Relaxed structures from a DFT study of interstitial O near the interface of amorphous HfO2 on amorphous In2O3

They can include metastable forms and reference structures, such as a clean host or a free molecule. Learned potentials proposed many of the starting structures, and made any amorphous part.

A periodic cell (Hf40In52O159, charge +2), relaxed in r2SCAN:
251
Lattice="11 0 0 0 11 0 0 0 26.2338" pbc="T T T"
O 10.89 9.502 0.012
Hf 7.715 8.144 0.243
Hf 5.512 5.54 0.287
O 9.525 7.183 0.305
O 5.836 9.489 0.26
O 10.944 4.57 0.411
O 1.065 0.857 0.543
O 3.813 6.489 0.515
In 9.824 0.232 0.648
O 7.734 0.866 0.74
In 1.746 5.703 0.687
O 2.705 3.697 0.977
O 2.787 9.731 1.112
In 5.731 0.369 1.388
In 0.751 2.898 1.354
In 4.287 8.321 1.394
O 3.792 1.31 1.586
O 6.439 7.217 1.618
O 8.659 9.368 1.686
O 9.895 2 1.883
In 10.718 8.377 1.911
In 7.928 2.899 2.022
O 5.562 4.652 2.062
O 1.522 7.344 2.094
In 2.13 0.2 2.447
O 6.11 2.055 2.629
In 4.2 3.113 2.676
O 1.013 4.841 2.853
O 8.227 4.749 3.035
O 0.188 10.258 3.055
O 1.369 2.012 3.258
O 5.622 10.226 3.25
In 6.458 5.982 3.428
O 4.256 7.54 3.383
In 7.481 9.245 3.355
In 10.13 5.389 3.566
In 2.363 6.511 3.788
O 10.053 7.509 3.754
In 10.297 1.49 3.908
O 8.256 2.038 4.096
O 3.513 4.558 4.149
O 7.17 7.605 4.47
O 2.685 10.622 4.489
In 6.346 1.01 4.575
O 4.366 2.046 4.646
In 1.591 3.668 4.606
O 10.449 3.491 4.769
In 4.225 9.099 4.816
In 0.785 9.646 5.011
O 7.866 10.47 4.992
O 2.23 8.118 5.272
O 6.394 5.053 5.412
In 8.269 3.647 5.473
O 1.3 5.646 5.537
O 9.201 5.547 5.622
In 8.957 7.578 5.638
O 10.724 0.537 5.687
In 4.784 3.756 5.815
In 3.223 0.927 6.118
O 6.705 2.424 6.249
O 5.113 10.741 6.172
O 1.878 2.638 6.399
O 10.368 8.961 6.464
O 4.611 7.95 6.59
In 9.003 10.62 6.674
In 10.754 4.989 6.912
In 2.615 6.784 6.961
In 5.997 6.379 7.136
O 7.564 7.977 7.147
O 4.144 5.242 7.224
In 0.354 1.709 7.478
O 4.223 2.373 7.495
O 9.643 3.19 7.454
O 1.935 10.964 7.59
In 5.757 9.413 7.76
In 6.039 1.455 7.95
O 1.499 5.05 8.12
O 9.987 6.463 8.238
O 7.474 10.842 8.219
O 10.216 0.195 8.343
In 2.957 3.687 8.503
O 1.651 7.726 8.528
In 0.429 9.361 8.506
O 7.203 5.233 8.676
O 5.928 7.763 9.018
O 4.796 0.01 9.092
In 8.228 7.261 9.053
O 1.492 2.242 9.334
In 8.684 3.675 9.339
In 2.697 0.438 9.564
In 0.598 6.144 9.632
O 9.581 8.939 9.633
O 6.641 2.463 9.672
In 8.883 0.011 9.952
O 3.981 4.309 10.163
O 10.36 4.521 10.166
In 5.985 4.457 10.306
O 1.338 10.091 10.373
O 9.386 1.968 10.612
In 5.541 0.884 10.976
In 5.469 8.02 10.991
In 0.352 2.919 11.069
O 7.803 7.465 11.146
O 3.413 7.552 11.065
O 3.558 1.291 11.316
O 7.799 4.404 11.402
O 0.415 7.189 11.407
O 1.58 4.729 11.557
O 5.998 9.896 11.56
O 5.576 6.045 11.718
In 9.646 8.308 11.739
In 3.464 5.586 11.819
In 1.904 8.712 11.809
O 8.998 10.318 11.959
O 6.968 1.235 12.364
In 8.358 2.735 12.503
O 0.867 1.526 12.74
In 7.502 6.048 12.719
O 5.436 3.37 12.823
In 0.102 5.551 12.866
O 10.252 3.676 12.962
In 2.885 2.183 13.06
O 4.102 3.898 13.166
In 7.227 10.351 13.228
O 0.236 9.03 13.256
O 9.399 6.859 13.361
O 3.179 9.182 13.443
In 10.377 10.9 13.449
O 3.442 6.34 13.905
O 6.129 8.537 13.853
O 9.283 1.544 14.068
O 1.661 3.812 14.215
O 7.435 3.484 14.403
O 6.39 5.953 14.498
O 3.702 0.995 14.576
Hf 0.142 2.603 14.621
O 8.899 9.43 14.603
Hf 4.245 8.019 14.678
Hf 5.508 4.073 14.823
O 0.616 6.268 14.799
In 2.245 10.436 14.818
O 6.95 0.291 15.139
Hf 10.44 7.952 15.114
O 0.52 0.501 15.185
O 6.337 8.445 15.334
Hf 2.375 5.404 15.459
Hf 8.024 2.089 15.722
O 1.24 8.764 15.69
O 9.774 3.488 15.805
O 3.645 3.839 15.914
O 9.064 6.347 16.137
O 3.853 9.662 16.076
Hf 4.952 0.581 16.21
O 5.937 2.481 16.277
O 3.419 7.075 16.337
Hf 7.109 6.675 16.376
Hf 8.127 9.968 16.485
O 1.033 2.417 16.587
O 9.247 0.668 16.655
O 5.777 5.16 16.693
O 9.866 8.856 16.916
Hf 9.383 4.676 17.335
Hf 0.186 0.818 17.449
O 1.794 5.012 17.366
Hf 2.347 8.479 17.386
O 7.229 8.338 17.466
O 6.327 10.791 17.479
O 3.624 1.055 17.594
O 8.083 3.122 17.581
Hf 2.643 3.108 17.655
O 1.36 10.268 17.98
Hf 6.304 3.889 18.087
O 0.801 7.394 18.106
O 7.644 5.58 18.254
O 4.47 3.294 18.584
O 10.653 4.429 18.786
O 8.564 10.116 18.793
O 10.102 1.529 19.043
O 1.538 1.638 18.97
Hf 10.211 8.582 18.967
Hf 6.568 9.64 19.1
O 3.236 9.011 19.181
Hf 2.952 0.109 19.423
Hf 1.284 5.771 19.356
O 5.847 7.843 19.509
O 2.185 3.856 19.628
O 3.207 6.244 19.588
O 9.03 7.265 19.805
O 4.996 10.721 19.897
Hf 0.264 2.903 20.149
O 6.151 4.449 20.111
Hf 7.155 6.391 20.245
Hf 8.974 0.517 20.418
O 10.563 9.964 20.371
Hf 4.133 3.614 20.549
O 7.241 1.769 20.568
O 0.472 7.484 20.576
Hf 4.051 7.632 20.582
O 3.675 1.655 20.817
O 7.23 10.211 21.025
O 0.338 4.913 21.158
O 1.996 10.686 21.235
O 9.613 2.442 21.334
O 8.489 5.112 21.255
Hf 5.677 0.74 21.549
O 5.488 6.593 21.571
Hf 7.503 3.455 21.82
Hf 0.897 9.082 21.824
Hf 9.922 6.524 21.851
O 1.126 2.445 21.984
O 3.238 4.691 21.968
O 7.839 7.546 21.984
O 5.42 2.809 22.144
O 2.783 8.008 22.098
O 9.304 0.115 22.383
O 10.027 8.509 22.664
O 4.289 10.884 22.723
Hf 2.528 1.051 22.82
Hf 8.056 9.535 22.889
Hf 1.353 4.433 23.007
O 6.514 4.749 23.191
O 0.652 6.446 23.174
Hf 10.262 1.748 23.283
Hf 6.554 6.764 23.417
O 6.802 0.288 23.493
O 8.252 2.749 23.506
Hf 4.48 4.387 23.613
O 6.172 8.8 23.619
O 0.847 0.537 23.784
O 3.035 2.807 23.803
O 9.208 6.257 23.891
O 1.174 8.989 23.884
O 10.791 3.625 23.988
O 4.636 6.399 24.075
Hf 2.648 7.273 24.09
O 2.536 5.204 24.465
Hf 5.051 10.28 24.542
Hf 10.469 7.852 24.722
O 8.572 8.989 24.805
O 3.17 0.434 24.853
O 9.392 1.089 25.017
O 3.537 8.904 24.955
Hf 7.46 1.745 25.099
In 9.402 4.688 25.281
O 6.944 6.53 25.445
O 4.999 3.878 25.51
O 5.509 1.119 25.563
O 1.244 7.272 25.618
Hf 1.79 10.131 25.559
In 3.571 2.256 25.868
O 7.868 3.548 26.161

A periodic cell (Hf40In52O159, charge +2), relaxed in r2SCAN:
251
Lattice="11 0 0 0 11 0 0 0 26.2338" pbc="T T T"
Hf 7.717 8.169 0.193
O 5.837 9.519 0.239
Hf 5.546 5.525 0.279
O 9.524 7.199 0.272
O 10.957 4.596 0.363
In 1.78 5.701 0.521
O 3.854 6.483 0.51
In 9.821 0.264 0.649
O 1.037 0.869 0.571
O 7.707 0.919 0.748
O 2.678 3.705 0.984
O 2.758 9.697 1.125
In 5.694 0.395 1.369
In 0.713 2.942 1.403
In 4.308 8.334 1.353
O 3.744 1.307 1.577
O 6.448 7.246 1.593
O 8.655 9.403 1.629
O 9.866 2.031 1.912
In 10.709 8.36 1.864
In 7.884 2.908 2.008
O 1.453 7.219 2.045
O 5.553 4.659 2.066
In 2.084 0.189 2.445
O 6.058 2.069 2.631
In 4.162 3.118 2.651
O 0.896 4.721 2.88
O 0.17 10.201 3.042
O 8.154 4.74 3.152
O 5.579 10.219 3.202
O 1.296 1.973 3.312
In 7.467 9.285 3.28
In 6.264 6.094 3.429
O 4.268 7.491 3.359
In 10.098 5.421 3.597
In 2.339 6.455 3.722
O 9.963 7.521 3.707
In 10.23 1.512 3.958
O 8.197 2.033 4.064
O 3.446 4.557 4.112
O 7.063 7.694 4.443
O 2.638 10.598 4.498
In 6.288 0.993 4.563
O 4.285 2.051 4.622
In 1.542 3.627 4.628
In 4.21 9.082 4.797
O 10.357 3.498 4.92
O 7.87 10.481 4.929
In 0.74 9.612 5.002
In 8.075 3.789 5.245
O 2.206 8.078 5.184
O 6.278 5.134 5.379
O 1.219 5.634 5.481
In 8.836 7.625 5.571
O 10.691 0.52 5.714
O 9.134 5.6 5.689
In 4.726 3.756 5.782
In 3.179 0.911 6.114
O 5.069 10.727 6.1
O 6.643 2.497 6.184
O 1.815 2.62 6.448
O 10.298 8.925 6.452
O 4.547 7.961 6.616
In 8.964 10.628 6.654
In 10.702 4.857 6.837
In 2.556 6.764 6.873
O 4.052 5.236 7.152
In 5.901 6.372 7.204
O 7.511 7.937 7.161
O 4.181 2.385 7.462
In 0.318 1.647 7.569
O 1.851 10.938 7.594
O 9.819 3.171 7.763
In 5.694 9.422 7.79
In 6.021 1.508 7.906
O 1.423 5.05 8.066
O 7.391 10.868 8.068
O 10.097 0.159 8.423
O 1.513 7.735 8.375
In 2.888 3.681 8.461
In 0.358 9.415 8.521
O 9.752 5.984 8.571
O 7.095 5.214 8.672
O 4.721 10.996 8.964
In 8.115 7.268 9.08
O 5.882 7.776 9.088
O 1.56 2.154 9.438
In 8.991 4.069 9.484
In 0.616 6.235 9.543
In 2.7 0.296 9.56
O 9.574 8.825 9.611
O 6.39 2.402 9.732
O 3.831 4.634 10.012
In 8.614 10.891 9.982
In 5.922 4.407 10.259
O 1.346 9.95 10.392
O 9.303 1.968 10.622
O 10.849 4.546 10.612
In 5.565 0.835 10.903
O 6.701 10.055 10.861
In 0.293 2.575 11.136
In 5.646 8.088 11.131
O 7.897 7.403 11.187
O 3.542 7.499 11.21
O 7.891 4.386 11.334
O 3.582 0.709 11.438
O 0.56 7.106 11.418
O 5.722 5.965 11.72
In 9.736 8.3 11.718
In 2.011 8.673 11.904
O 4.538 3.459 12.042
In 3.666 5.54 11.963
O 9.108 10.318 11.987
O 6.791 1.217 12.517
In 8.273 2.662 12.465
O 1.853 4.318 12.589
In 10.965 5.489 12.735
O 0.962 1.449 12.801
In 7.555 6.012 12.775
In 3.07 1.93 13.007
O 10.272 3.576 13.01
O 5.88 8.662 13.176
In 7.218 10.271 13.171
O 0.253 8.955 13.284
O 9.438 6.84 13.358
O 4.74 3.123 13.482
O 3.176 8.924 13.631
In 10.32 10.788 13.589
O 9.283 1.545 14.048
O 1.904 3.775 13.982
O 4.013 5.92 14.114
O 7.333 3.62 14.282
Hf 0.127 2.529 14.584
O 6.567 6.161 14.627
O 8.842 9.387 14.586
O 3.612 0.857 14.678
O 0.713 6.205 14.65
Hf 4.672 8.031 14.739
Hf 5.466 4.355 14.947
In 2.255 10.275 14.906
Hf 10.464 7.901 15.113
O 6.925 0.339 15.152
O 0.512 0.444 15.199
Hf 2.439 5.541 15.525
Hf 7.969 2.173 15.648
O 9.782 3.535 15.72
O 1.241 8.625 15.728
O 6.344 8.493 15.833
O 3.59 3.89 15.941
O 3.93 9.648 16.143
Hf 4.959 0.585 16.219
O 9.192 6.458 16.21
O 5.933 2.587 16.289
O 3.436 7.113 16.309
O 1.043 2.435 16.496
Hf 7.187 6.831 16.549
Hf 8.098 10.023 16.482
O 9.195 0.772 16.59
O 5.769 5.319 16.805
O 10.009 9.168 16.822
Hf 9.437 4.689 17.298
Hf 0.174 0.802 17.402
O 1.74 5.063 17.352
Hf 2.35 8.464 17.425
O 8.097 3.178 17.509
O 6.296 10.712 17.497
O 3.705 1.154 17.642
Hf 2.622 3.145 17.661
O 7.845 8.329 17.825
O 1.538 10.371 17.813
Hf 6.322 3.932 18.093
O 0.702 7.47 18.152
O 7.724 5.573 18.295
O 4.446 3.435 18.566
O 10.65 4.434 18.791
Hf 9.957 8.601 18.815
O 8.536 10.353 18.79
O 1.526 1.677 18.909
O 10.12 1.561 19.027
Hf 6.606 9.661 19.14
O 3.186 9.048 19.222
Hf 2.964 0.146 19.377
Hf 1.227 5.827 19.391
O 5.848 7.826 19.374
O 3.161 6.311 19.518
O 2.167 3.895 19.637
O 9.109 7.181 19.912
O 4.989 10.7 19.917
Hf 0.267 2.921 20.144
O 6.164 4.46 20.121
Hf 7.181 6.405 20.237
O 10.545 9.898 20.231
Hf 8.972 0.592 20.407
Hf 4.117 3.651 20.54
Hf 4.054 7.659 20.529
O 7.224 1.8 20.564
O 0.549 7.41 20.665
O 3.691 1.69 20.77
O 7.227 10.245 21.041
O 0.312 4.901 21.184
O 1.951 10.755 21.2
O 9.601 2.479 21.333
O 8.457 5.129 21.304
Hf 5.654 0.767 21.539
O 5.504 6.64 21.521
Hf 0.875 9.098 21.726
Hf 7.476 3.479 21.831
Hf 9.934 6.524 21.847
O 1.117 2.457 21.983
O 3.227 4.736 21.973
O 7.819 7.599 21.974
O 2.817 8.054 22.06
O 5.394 2.835 22.155
O 9.352 0.115 22.354
O 10.036 8.524 22.631
O 4.271 10.922 22.719
Hf 2.488 1.055 22.819
Hf 8.071 9.557 22.872
Hf 1.344 4.438 23.022
O 6.485 4.772 23.202
O 0.654 6.445 23.223
Hf 10.245 1.768 23.288
Hf 6.533 6.796 23.385
O 6.801 0.324 23.49
O 8.239 2.783 23.519
Hf 4.467 4.398 23.612
O 6.179 8.829 23.629
O 0.829 0.59 23.825
O 2.996 2.831 23.798
O 1.183 9.039 23.81
O 9.198 6.293 23.885
O 10.773 3.643 23.984
O 4.609 6.425 24.012
Hf 2.653 7.316 24.02
O 2.517 5.235 24.506
Hf 5.044 10.308 24.526
Hf 10.484 7.882 24.68
O 8.593 9.022 24.781
O 3.147 0.434 24.858
O 3.545 8.917 24.936
O 9.36 1.107 25.019
Hf 7.436 1.771 25.093
In 9.385 4.724 25.267
O 6.929 6.556 25.416
O 4.967 3.886 25.512
Hf 1.779 10.103 25.548
O 5.483 1.148 25.554
O 1.287 7.398 25.598
In 3.516 2.26 25.86
O 7.829 3.609 26.169
O 10.875 9.525 26.221

A periodic cell (Hf40In52O159), relaxed in r2SCAN:
251
Lattice="11 0 0 0 11 0 0 0 26.2338" pbc="T T T"
O 10.892 9.515 0.018
O 9.523 7.177 0.249
Hf 7.715 8.213 0.198
O 5.869 9.511 0.214
Hf 5.543 5.538 0.332
O 0.014 4.615 0.402
In 9.85 0.266 0.608
O 1.081 0.841 0.577
In 1.814 5.759 0.586
O 3.893 6.544 0.599
O 7.74 0.911 0.736
O 2.726 3.721 0.999
O 2.838 9.667 1.129
In 5.739 0.375 1.368
In 0.772 2.945 1.425
O 3.78 1.293 1.582
In 4.421 8.364 1.552
O 6.522 7.293 1.716
O 8.677 9.371 1.66
O 9.918 2.013 1.874
In 10.69 8.339 1.921
In 7.933 2.876 2.037
O 5.574 4.65 2.1
O 1.466 7.251 2.135
In 2.14 0.143 2.456
O 6.093 2.04 2.637
In 4.181 3.097 2.679
O 0.988 4.737 2.904
O 8.224 4.708 3.081
O 5.618 10.088 3.107
O 0.212 10.168 3.084
O 1.37 1.938 3.293
In 7.481 9.081 3.309
In 6.46 5.944 3.492
O 4.282 7.469 3.494
In 10.137 5.332 3.636
O 9.911 7.445 3.735
In 2.367 6.43 3.815
In 10.29 1.399 3.89
O 8.251 1.948 4.058
O 3.487 4.519 4.172
In 6.321 0.897 4.513
O 2.694 10.482 4.469
O 4.289 1.999 4.588
O 7.088 7.568 4.598
In 1.571 3.588 4.657
O 10.421 3.392 4.774
O 7.896 10.386 4.866
In 4.278 8.988 4.989
In 0.818 9.554 5.057
O 6.39 4.953 5.42
O 2.27 8.006 5.355
In 8.258 3.534 5.47
O 1.236 5.565 5.563
O 10.705 0.418 5.662
O 9.198 5.437 5.693
In 8.9 7.461 5.709
In 4.788 3.642 5.803
O 5.108 10.732 6.039
In 3.181 0.834 6.056
O 6.662 2.322 6.182
O 1.815 2.523 6.439
O 10.351 8.821 6.454
In 8.987 10.506 6.591
O 4.664 7.894 6.804
In 10.737 4.819 6.991
In 2.603 6.65 7.023
O 4.132 5.106 7.214
In 5.994 6.197 7.191
O 7.576 7.72 7.329
O 4.201 2.237 7.447
O 9.627 2.957 7.384
In 0.313 1.48 7.501
O 1.851 10.813 7.485
In 5.945 1.138 7.74
O 7.422 10.637 7.988
O 1.534 4.927 8.122
In 5.879 9.072 8.196
O 10.082 6.357 8.29
O 10.116 10.964 8.371
In 2.908 3.484 8.479
O 7.277 4.849 8.543
O 1.679 7.589 8.612
In 0.298 9.11 8.552
O 4.621 10.734 8.882
In 8.27 6.855 9.185
O 5.941 7.185 9.222
O 1.466 2.048 9.336
In 8.681 3.258 9.28
In 2.605 0.209 9.479
O 6.566 2.04 9.568
In 0.662 5.947 9.709
O 9.532 8.69 9.73
O 10.394 4.217 9.916
In 8.626 10.616 9.951
O 4.007 4.061 10.129
In 6.009 4.128 10.091
O 6.639 9.636 10.36
O 1.314 9.869 10.354
O 9.316 1.593 10.62
In 5.535 0.418 10.733
In 0.298 2.804 11.074
O 3.593 0.894 11.237
O 7.773 3.939 11.198
In 5.81 7.763 11.237
O 8.02 6.917 11.291
O 3.605 7.323 11.338
O 1.615 4.638 11.424
O 0.476 7.082 11.435
O 5.648 5.641 11.67
In 9.657 8.154 11.829
In 1.999 8.562 11.81
In 3.549 5.288 11.876
O 8.832 10.12 12.137
In 8.063 2.209 12.294
O 6.552 0.806 12.445
O 1.027 1.788 12.756
In 3.146 2.08 12.876
O 10.072 3.912 12.882
In 8.287 5.255 12.978
In 0.415 5.52 12.972
O 6.233 5.624 12.99
O 4.346 3.693 13.099
O 5.75 8.675 13.104
O 0.209 9.045 13.227
O 9.654 6.805 13.527
O 3.069 9.101 13.51
In 7.153 10.092 13.511
In 10.221 10.806 13.606
O 9.287 1.626 13.917
O 7.16 3.293 13.946
O 4.066 6.11 14.229
O 1.5 4.114 14.288
O 3.682 1 14.552
Hf 0.14 2.697 14.58
Hf 5.479 4.426 14.7
O 1.016 6.607 14.663
Hf 4.437 8.134 14.71
In 2.215 10.474 14.775
O 8.907 9.414 14.857
O 7.418 5.57 15.028
O 0.503 0.596 15.096
Hf 10.548 7.928 15.106
O 6.966 0.434 15.198
Hf 7.959 2.357 15.586
O 9.675 3.717 15.611
Hf 2.521 5.531 15.559
O 6.203 8.34 15.644
O 1.128 8.957 15.78
O 3.608 3.86 15.907
O 3.851 9.808 16.041
Hf 4.93 0.714 16.17
O 5.929 2.721 16.193
O 3.337 7.281 16.331
O 9.462 6.715 16.449
O 9.197 1.045 16.538
O 0.918 2.494 16.548
Hf 7.214 6.906 16.503
O 5.606 5.521 16.68
Hf 8.175 10.291 16.66
Hf 9.393 4.81 17.265
O 10.16 9.835 17.253
Hf 0.108 0.791 17.442
O 1.781 5.124 17.389
Hf 2.336 8.651 17.385
O 6.149 10.642 17.4
O 8.005 3.336 17.47
O 3.705 1.257 17.609
Hf 2.576 3.164 17.623
O 7.954 8.507 17.768
Hf 6.191 4.126 17.936
O 1.661 10.533 17.867
O 0.751 7.568 18.133
O 7.643 5.708 18.237
O 4.396 3.514 18.552
O 10.614 4.511 18.76
O 8.254 10.716 18.801
O 1.513 1.745 18.945
Hf 10.058 8.594 18.856
O 10.108 1.608 19.06
Hf 6.517 9.76 19.139
O 3.239 9.107 19.212
Hf 2.951 0.239 19.389
Hf 1.239 5.872 19.359
O 5.86 7.88 19.359
O 2.13 3.951 19.64
O 3.179 6.297 19.605
O 9.054 7.221 19.917
O 4.976 10.856 19.899
Hf 0.244 2.996 20.131
O 6.125 4.548 20.064
Hf 7.146 6.456 20.226
O 10.433 9.95 20.253
Hf 8.915 0.691 20.431
Hf 4.092 3.75 20.521
Hf 4.041 7.715 20.528
O 7.191 1.872 20.643
O 0.483 7.518 20.605
O 3.656 1.785 20.808
O 7.151 10.277 21.087
O 0.296 4.988 21.171
O 1.917 10.805 21.192
O 9.581 2.562 21.34
O 8.431 5.186 21.308
O 5.492 6.72 21.537
Hf 5.626 0.851 21.57
Hf 0.845 9.165 21.748
Hf 9.893 6.586 21.838
Hf 7.445 3.553 21.85
O 1.092 2.538 21.991
O 3.197 4.785 21.997
O 7.811 7.642 22.004
O 2.77 8.107 22.035
O 5.364 2.928 22.167
O 9.312 0.183 22.38
O 10.017 8.579 22.645
O 4.247 10.964 22.724
Hf 2.468 1.116 22.823
Hf 8.05 9.611 22.874
Hf 1.315 4.502 23.023
O 6.468 4.833 23.228
O 0.646 6.516 23.208
Hf 10.23 1.843 23.278
Hf 6.515 6.848 23.404
O 6.776 0.375 23.518
O 8.208 2.817 23.515
Hf 4.442 4.444 23.625
O 6.177 8.875 23.647
O 0.802 0.644 23.785
O 2.995 2.863 23.827
O 1.167 9.083 23.824
O 9.193 6.336 23.896
O 10.745 3.719 23.999
O 4.58 6.477 24.003
Hf 2.637 7.352 24.005
O 2.498 5.277 24.517
Hf 5.036 10.341 24.534
Hf 10.481 7.922 24.688
O 8.601 9.074 24.804
O 3.129 0.456 24.87
O 3.543 8.95 24.885
O 9.372 1.169 25.018
Hf 7.444 1.815 25.105
In 9.409 4.818 25.35
O 4.969 3.936 25.526
O 6.888 6.604 25.46
O 5.486 1.18 25.578
O 1.305 7.434 25.615
Hf 1.82 10.081 25.596
In 3.539 2.269 25.878
O 7.857 3.633 26.19

A periodic cell (Hf40In52O159, charge +2, net moment 2 μB), relaxed in r2SCAN:
251
Lattice="11 0 0 0 11 0 0 0 26.2338" pbc="T T T"
Hf 7.709 8.156 0.209
Hf 5.63 5.461 0.311
O 9.517 7.192 0.283
O 5.813 9.493 0.278
O 10.951 4.59 0.393
In 1.805 5.678 0.492
O 3.915 6.414 0.492
O 1.023 0.86 0.579
In 9.801 0.254 0.661
O 7.689 0.923 0.761
O 2.678 3.691 0.991
O 2.75 9.693 1.123
In 4.261 8.283 1.314
In 5.68 0.368 1.401
In 0.71 2.928 1.408
O 3.735 1.297 1.599
O 6.502 7.172 1.596
O 8.649 9.402 1.64
O 9.857 2.021 1.928
In 10.729 8.333 1.858
In 7.871 2.892 2.036
O 1.506 7.213 2.014
O 5.574 4.608 2.102
In 2.079 0.174 2.453
O 6.058 2.031 2.664
In 4.166 3.092 2.68
O 0.927 4.724 2.893
O 0.182 10.168 3.043
O 8.157 4.718 3.171
O 1.295 1.959 3.31
O 4.287 7.476 3.339
In 7.473 9.276 3.297
O 5.583 10.21 3.251
In 6.273 6.073 3.443
In 10.101 5.386 3.581
In 2.349 6.435 3.711
O 10.001 7.489 3.703
In 10.232 1.5 3.971
O 8.201 2.023 4.097
O 3.469 4.547 4.135
O 7.087 7.671 4.449
O 2.646 10.584 4.505
In 6.293 0.979 4.594
In 1.565 3.607 4.626
O 4.287 2.04 4.653
In 4.222 9.072 4.785
O 10.381 3.488 4.903
O 7.874 10.467 4.947
In 0.752 9.587 5.002
O 2.228 8.057 5.173
In 8.089 3.77 5.282
O 6.282 5.114 5.39
O 1.258 5.617 5.496
In 8.867 7.598 5.565
O 10.688 0.487 5.713
O 9.155 5.576 5.685
In 4.729 3.739 5.823
In 3.175 0.893 6.128
O 5.071 10.723 6.144
O 6.638 2.485 6.212
O 1.814 2.592 6.438
O 10.318 8.896 6.455
O 4.564 7.944 6.606
In 8.961 10.584 6.673
In 10.744 4.838 6.816
In 2.591 6.745 6.87
O 4.092 5.219 7.224
In 5.936 6.369 7.177
O 7.536 7.927 7.153
O 4.175 2.358 7.498
In 0.31 1.62 7.551
O 1.851 10.919 7.6
O 9.806 3.151 7.694
In 5.677 9.397 7.822
In 6.015 1.458 7.915
O 1.472 5.022 8.072
O 7.382 10.815 8.092
O 10.089 0.129 8.424
O 1.538 7.722 8.364
In 2.911 3.653 8.53
O 9.781 5.985 8.518
In 0.381 9.405 8.513
O 7.146 5.197 8.62
O 4.694 10.962 9.01
In 8.14 7.249 9.061
O 5.905 7.736 9.095
O 1.512 2.149 9.398
In 9.027 4.041 9.421
In 0.623 6.214 9.51
In 2.682 0.332 9.576
O 9.588 8.808 9.621
O 6.452 2.341 9.723
In 8.596 10.861 10.012
O 3.938 4.392 10.159
In 6.017 4.381 10.2
O 1.361 9.948 10.384
O 10.832 4.5 10.535
O 9.32 1.885 10.611
In 5.51 0.824 10.921
O 6.661 10.04 10.886
In 0.302 2.54 11.136
O 7.898 7.359 11.179
O 3.597 7.514 11.216
In 5.704 8.051 11.155
O 7.961 4.356 11.26
O 3.515 1.003 11.407
O 0.624 7.062 11.38
O 5.74 5.872 11.731
In 9.761 8.241 11.69
In 3.675 5.567 11.941
In 2.018 8.662 11.877
O 5.458 3.02 12.131
O 9.036 10.23 12.06
O 2.033 4.223 12.185
In 8.306 2.626 12.411
O 6.82 1.161 12.496
In 0.148 5.358 12.644
In 7.636 5.911 12.737
O 0.873 1.365 12.815
In 2.893 2.141 13.046
O 10.282 3.532 12.962
O 4.643 3.443 13.131
O 5.876 8.63 13.213
O 0.232 8.934 13.194
In 7.201 10.231 13.239
O 9.542 6.732 13.273
O 3.133 9.021 13.6
In 10.338 10.786 13.576
O 9.227 1.52 14.035
O 4.074 5.954 14.127
O 7.233 3.568 14.16
O 1.752 3.653 14.283
O 0.854 6.24 14.476
O 3.652 0.972 14.606
O 6.782 6.097 14.624
Hf 0.076 2.517 14.663
Hf 4.579 8.086 14.76
O 8.957 9.303 14.788
Hf 5.505 4.421 14.937
Hf 10.522 7.771 14.942
In 2.242 10.384 14.882
O 6.942 0.329 15.15
O 0.486 0.456 15.221
Hf 2.454 5.463 15.488
Hf 7.937 2.232 15.608
O 9.692 3.623 15.649
O 1.117 8.706 15.702
O 3.665 3.877 15.906
O 6.2 8.43 15.896
O 3.891 9.715 16.08
Hf 4.956 0.628 16.19
O 9.32 6.516 16.204
O 5.932 2.625 16.251
O 3.338 7.152 16.253
Hf 7.244 6.896 16.505
O 9.157 0.951 16.606
O 0.925 2.423 16.599
Hf 8.198 10.155 16.581
O 5.775 5.392 16.75
O 10.196 9.763 17.215
Hf 9.431 4.722 17.287
O 1.735 5.051 17.31
Hf 2.292 8.502 17.375
Hf 0.099 0.691 17.475
O 8.057 3.247 17.488
O 6.273 10.714 17.469
O 3.72 1.208 17.623
Hf 2.581 3.096 17.65
O 8.031 8.398 17.726
O 1.694 10.43 17.773
Hf 6.293 4.006 18.069
O 0.678 7.483 18.12
O 7.723 5.644 18.259
O 4.421 3.497 18.54
O 10.633 4.45 18.783
Hf 10.02 8.638 18.895
O 8.402 10.454 18.886
O 1.514 1.642 18.961
O 10.09 1.563 19.079
O 3.208 9.027 19.17
Hf 6.553 9.704 19.15
O 5.883 7.829 19.313
Hf 2.96 0.145 19.364
Hf 1.214 5.827 19.363
O 3.151 6.273 19.535
O 2.136 3.886 19.605
O 9.049 7.237 19.949
O 4.972 10.738 19.917
Hf 0.247 2.925 20.142
O 6.163 4.484 20.101
Hf 7.173 6.427 20.239
O 10.534 9.961 20.283
Hf 8.92 0.638 20.462
Hf 4.101 3.676 20.518
Hf 4.038 7.665 20.488
O 7.196 1.832 20.613
O 0.493 7.468 20.599
O 3.692 1.718 20.771
O 7.148 10.256 21.104
O 0.309 4.932 21.163
O 1.97 10.748 21.199
O 8.454 5.147 21.307
O 9.581 2.518 21.372
O 5.493 6.683 21.487
Hf 5.625 0.799 21.561
Hf 0.875 9.113 21.741
Hf 9.915 6.55 21.846
Hf 7.463 3.514 21.86
O 1.102 2.474 21.981
O 3.203 4.735 21.962
O 7.801 7.606 22.024
O 2.8 8.071 22.016
O 5.373 2.876 22.167
O 9.305 0.146 22.404
O 10.023 8.545 22.64
O 4.256 10.941 22.741
Hf 2.469 1.072 22.819
Hf 8.046 9.572 22.898
Hf 1.331 4.455 23.003
O 6.461 4.816 23.197
O 0.693 6.489 23.159
Hf 10.227 1.796 23.312
Hf 6.458 6.839 23.38
O 6.779 0.362 23.546
O 8.217 2.831 23.562
Hf 4.444 4.405 23.605
O 6.155 8.864 23.658
O 0.807 0.603 23.818
O 2.987 2.835 23.801
O 1.179 9.057 23.813
O 9.266 6.292 23.906
O 4.542 6.452 23.931
O 10.773 3.669 23.994
Hf 2.623 7.325 23.99
O 2.494 5.237 24.504
Hf 5.019 10.326 24.551
Hf 10.471 7.894 24.684
O 8.584 9.03 24.802
O 3.124 0.446 24.868
O 3.525 8.917 24.944
O 9.348 1.159 25.055
Hf 7.408 1.786 25.114
In 9.378 4.728 25.294
O 6.908 6.571 25.39
O 4.972 3.88 25.495
O 5.458 1.146 25.601
O 1.271 7.38 25.588
Hf 1.767 10.111 25.557
In 3.517 2.263 25.871
O 7.774 3.666 26.212
O 10.867 9.521 26.229
